Relaxed structures from a DFT study of Nb at the Σ11 (113)[1-10] symmetric tilt grain boundary in fcc Rh

They can include metastable forms and reference structures, such as a clean host or a free molecule. Learned potentials proposed many of the starting structures, and made any amorphous part.

A slab (NbRh167), relaxed in r2SCAN with the first 21 atoms held:
168
Lattice="9.4061 4.4566 0 0 8.9132 0 0 0 39.15" pbc="T T F"
Rh 1.341 5.662 18.885
Rh 4.028 5.662 18.885
Rh 6.716 5.662 18.885
Rh 9.403 5.662 18.885
Rh 2.685 10.119 18.885
Rh 5.372 10.119 18.885
Rh 8.059 10.119 18.885
Rh 1.341 3.236 20.149
Rh 4.028 3.236 20.149
Rh 6.716 3.236 20.149
Rh 2.685 7.693 20.149
Rh 5.372 7.693 20.149
Rh 8.059 7.693 20.149
Rh 9.403 12.149 20.149
Rh 1.341 5.663 21.413
Rh 4.028 5.664 21.413
Rh 6.716 5.664 21.413
Rh 9.403 5.664 21.413
Rh 2.685 10.12 21.413
Rh 5.372 10.12 21.413
Rh 8.059 10.12 21.413
Rh 1.339 5.701 6.479
Rh 4.027 5.701 6.479
Rh 6.714 5.701 6.479
Rh 9.402 5.701 6.479
Rh 2.683 10.158 6.479
Rh 5.371 10.158 6.479
Rh 8.058 10.158 6.479
Rh 1.341 3.256 7.442
Rh 4.029 3.256 7.442
Rh 6.716 3.256 7.442
Rh 2.685 7.713 7.442
Rh 5.372 7.713 7.442
Rh 8.06 7.713 7.442
Rh 9.403 12.169 7.442
Rh 1.34 0.791 8.648
Rh 2.684 5.248 8.648
Rh 5.371 5.248 8.648
Rh 8.059 5.248 8.648
Rh 4.028 9.704 8.648
Rh 6.715 9.704 8.648
Rh 9.403 9.704 8.649
Rh 2.684 2.836 9.777
Rh 5.371 2.836 9.778
Rh 1.34 7.292 9.778
Rh 4.027 7.292 9.778
Rh 6.715 7.293 9.778
Rh 9.402 7.292 9.778
Rh 8.059 11.749 9.778
Rh 1.341 4.865 10.914
Rh 4.028 4.865 10.914
Rh 6.716 4.865 10.914
Rh 9.403 4.865 10.914
Rh 2.684 9.321 10.914
Rh 5.372 9.321 10.914
Rh 8.059 9.321 10.914
Rh 1.34 2.433 12.053
Rh 4.027 2.433 12.053
Rh 2.683 6.89 12.053
Rh 5.371 6.89 12.053
Rh 8.058 6.89 12.053
Rh 6.714 11.346 12.053
Rh 9.402 11.346 12.053
Rh 2.683 4.458 13.218
Rh 5.37 4.458 13.218
Rh 8.058 4.458 13.218
Rh 1.339 8.915 13.218
Rh 4.027 8.915 13.218
Rh 6.714 8.915 13.218
Rh 9.402 8.915 13.218
Rh 2.683 2.026 14.352
Rh 1.339 6.483 14.352
Rh 4.027 6.483 14.352
Rh 6.714 6.483 14.352
Rh 9.402 6.483 14.352
Rh 5.37 10.939 14.352
Rh 8.058 10.939 14.352
Rh 1.34 4.048 15.505
Rh 4.027 4.048 15.505
Rh 6.715 4.048 15.505
Rh 2.684 8.505 15.505
Rh 5.371 8.505 15.505
Rh 8.058 8.505 15.505
Rh 9.402 12.961 15.505
Rh 1.34 1.623 16.642
Rh 2.684 6.08 16.642
Rh 5.371 6.08 16.642
Rh 8.059 6.08 16.642
Rh 4.028 10.537 16.642
Rh 6.715 10.537 16.642
Rh 9.402 10.537 16.642
Rh 2.684 3.644 17.822
Rh 5.371 3.644 17.821
Rh 1.34 8.1 17.822
Rh 4.027 8.1 17.822
Rh 6.715 8.101 17.822
Rh 9.402 8.101 17.822
Rh 8.059 12.557 17.822
Rh 2.683 3.645 22.472
Rh 5.37 3.645 22.472
Rh 1.34 8.102 22.472
Rh 4.027 8.101 22.473
Rh 6.714 8.101 22.473
Rh 9.402 8.102 22.472
Rh 8.059 12.558 22.472
Rh 1.341 1.626 23.653
Rh 2.684 6.082 23.656
Rh 5.371 6.082 23.654
Rh 8.06 6.082 23.656
Rh 4.026 10.539 23.653
Rh 6.713 10.539 23.656
Rh 9.402 10.539 23.654
Rh 1.34 4.05 24.796
Rh 4.028 4.05 24.797
Rh 6.716 4.054 24.798
Rh 2.684 8.509 24.801
Rh 5.369 8.508 24.797
Rh 8.057 8.511 24.798
Rh 9.405 12.964 24.796
Rh 2.683 2.031 25.94
Rh 1.338 6.482 25.934
Rh 4.028 6.482 25.935
Rh 6.714 6.483 25.937
Rh 9.39 6.482 25.917
Rh 5.382 10.939 25.917
Rh 8.058 10.939 25.937
Rh 2.684 4.455 27.1
Rh 5.37 4.46 27.1
Rh 8.058 4.466 27.1
Rh 1.344 8.92 27.1
Rh 4.023 8.92 27.1
Rh 6.716 8.922 27.1
Rh 9.403 8.917 27.1
Rh 1.339 2.435 28.239
Rh 4.029 2.435 28.239
Rh 2.684 6.864 28.227
Rh 5.378 6.914 28.229
Rh 8.058 6.896 28.248
Rh 6.716 11.352 28.248
Rh 9.396 11.37 28.228
Rh 0.008 0.413 29.376
Rh 1.346 4.853 29.385
Rh 4.022 4.852 29.384
Rh 6.717 4.865 29.374
Rh 2.684 9.338 29.393
Rh 5.361 9.326 29.377
Rh 8.057 9.321 29.374
Rh 0.002 2.816 30.514
Rh 5.366 2.817 30.515
Rh 1.351 7.276 30.505
Rh 4.017 7.276 30.505
Rh 6.678 7.271 30.507
Rh 8.096 11.727 30.508
Nb 2.684 2.845 30.579
Rh 1.335 0.815 31.735
Rh 0 5.264 31.711
Rh 2.684 5.299 31.73
Rh 5.37 5.265 31.712
Rh 8.067 5.269 31.704
Rh 4.034 9.727 31.734
Rh 6.709 9.724 31.703
Rh 1.325 3.272 32.716
Rh 4.042 3.272 32.716
Rh 6.739 3.252 32.668
Rh 5.372 7.687 32.691
Rh 8.034 7.707 32.669
Rh 2.683 7.751 32.697
Rh 9.401 12.143 32.691

A slab (NbRh167), relaxed in r2SCAN with the first 21 atoms held:
168
Lattice="9.4061 4.4566 0 0 8.9132 0 0 0 39.15" pbc="T T F"
Rh 1.341 5.662 18.885
Rh 4.028 5.662 18.885
Rh 6.716 5.662 18.885
Rh 9.403 5.662 18.885
Rh 2.685 10.119 18.885
Rh 5.372 10.119 18.885
Rh 8.059 10.119 18.885
Rh 1.341 3.236 20.149
Rh 4.028 3.236 20.149
Rh 6.716 3.236 20.149
Rh 2.685 7.693 20.149
Rh 5.372 7.693 20.149
Rh 8.059 7.693 20.149
Rh 9.403 12.149 20.149
Rh 1.341 5.663 21.413
Rh 4.028 5.664 21.413
Rh 6.716 5.664 21.413
Rh 9.403 5.664 21.413
Rh 2.685 10.12 21.413
Rh 5.372 10.12 21.413
Rh 8.059 10.12 21.413
Rh 1.339 5.701 6.48
Rh 4.027 5.701 6.48
Rh 6.714 5.701 6.48
Rh 9.402 5.701 6.48
Rh 2.683 10.158 6.48
Rh 5.371 10.158 6.48
Rh 8.058 10.158 6.48
Rh 1.341 3.256 7.443
Rh 4.028 3.256 7.443
Rh 6.716 3.256 7.443
Rh 2.685 7.712 7.443
Rh 5.372 7.712 7.443
Rh 8.06 7.712 7.443
Rh 9.403 12.169 7.443
Rh 1.34 0.791 8.649
Rh 2.684 5.247 8.649
Rh 5.372 5.247 8.649
Rh 8.059 5.247 8.649
Rh 4.028 9.704 8.649
Rh 6.715 9.704 8.649
Rh 9.403 9.704 8.649
Rh 2.684 2.836 9.778
Rh 5.371 2.836 9.778
Rh 1.34 7.292 9.778
Rh 4.027 7.292 9.778
Rh 6.715 7.292 9.778
Rh 9.402 7.292 9.778
Rh 8.059 11.749 9.778
Rh 1.341 4.864 10.914
Rh 4.028 4.864 10.914
Rh 6.716 4.864 10.914
Rh 9.403 4.864 10.914
Rh 2.684 9.321 10.914
Rh 5.372 9.321 10.914
Rh 8.059 9.321 10.914
Rh 1.34 2.433 12.054
Rh 4.027 2.433 12.054
Rh 2.683 6.89 12.054
Rh 5.371 6.89 12.054
Rh 8.058 6.89 12.054
Rh 6.714 11.346 12.054
Rh 9.402 11.346 12.054
Rh 2.683 4.458 13.218
Rh 5.37 4.458 13.218
Rh 8.058 4.458 13.218
Rh 1.339 8.915 13.218
Rh 4.027 8.915 13.218
Rh 6.714 8.915 13.218
Rh 9.402 8.915 13.218
Rh 2.683 2.026 14.352
Rh 1.339 6.483 14.352
Rh 4.027 6.483 14.352
Rh 6.714 6.482 14.352
Rh 9.402 6.483 14.352
Rh 5.371 10.939 14.352
Rh 8.058 10.939 14.352
Rh 1.34 4.048 15.505
Rh 4.027 4.048 15.505
Rh 6.715 4.048 15.505
Rh 2.683 8.505 15.505
Rh 5.371 8.505 15.505
Rh 8.059 8.505 15.505
Rh 9.402 12.961 15.505
Rh 1.34 1.624 16.643
Rh 2.683 6.08 16.642
Rh 5.371 6.08 16.643
Rh 8.058 6.08 16.642
Rh 4.028 10.537 16.642
Rh 6.715 10.536 16.642
Rh 9.402 10.537 16.642
Rh 2.684 3.644 17.821
Rh 5.371 3.644 17.822
Rh 1.34 8.1 17.821
Rh 4.027 8.1 17.822
Rh 6.715 8.1 17.822
Rh 9.402 8.101 17.822
Rh 8.059 12.557 17.821
Rh 2.683 3.646 22.472
Rh 5.37 3.647 22.474
Rh 1.34 8.101 22.474
Rh 4.028 8.101 22.473
Rh 6.715 8.104 22.474
Rh 9.402 8.103 22.472
Rh 8.058 12.557 22.473
Rh 1.34 1.626 23.653
Rh 2.684 6.082 23.656
Rh 5.375 6.084 23.658
Rh 8.061 6.082 23.654
Rh 4.025 10.538 23.654
Rh 6.71 10.541 23.658
Rh 9.402 10.539 23.656
Rh 1.34 4.052 24.796
Rh 4.026 4.053 24.795
Rh 6.717 4.052 24.797
Rh 2.682 8.508 24.797
Rh 5.369 8.509 24.797
Rh 8.06 8.509 24.795
Rh 9.404 12.965 24.798
Rh 2.681 2.028 25.936
Rh 1.339 6.483 25.936
Rh 4.027 6.484 25.937
Rh 6.712 6.484 25.93
Rh 9.404 6.485 25.936
Rh 5.373 10.941 25.93
Rh 8.058 10.94 25.937
Rh 2.685 4.458 27.099
Rh 5.373 4.461 27.093
Rh 8.059 4.46 27.093
Rh 1.34 8.919 27.104
Rh 4.027 8.917 27.093
Rh 6.713 8.917 27.093
Rh 9.4 8.914 27.099
Rh 1.341 2.442 28.239
Rh 4.045 2.433 28.214
Rh 2.686 6.892 28.243
Rh 5.371 6.888 28.243
Rh 8.041 6.89 28.214
Rh 6.716 11.344 28.244
Rh 9.401 11.348 28.244
Rh 0.001 0.42 29.367
Rh 1.341 4.859 29.375
Rh 4.028 4.86 29.373
Rh 6.719 4.867 29.378
Rh 2.68 9.333 29.367
Rh 5.368 9.324 29.378
Rh 8.059 9.317 29.373
Rh 0.004 2.833 30.546
Rh 2.679 2.833 30.545
Rh 5.369 2.823 30.501
Rh 1.34 7.246 30.501
Rh 4.029 7.3 30.495
Rh 6.717 7.281 30.501
Rh 8.057 11.756 30.494
Rh 0.019 5.273 31.728
Rh 2.662 5.273 31.727
Rh 5.364 5.285 31.7
Rh 8.069 5.291 31.72
Rh 4.02 9.748 31.719
Rh 6.723 9.741 31.7
Rh 1.341 0.842 31.758
Nb 1.339 3.204 32.681
Rh 4.048 3.27 32.708
Rh 6.739 3.278 32.676
Rh 2.681 7.729 32.68
Rh 5.346 7.734 32.677
Rh 8.036 7.725 32.708
Rh 9.402 12.185 32.681
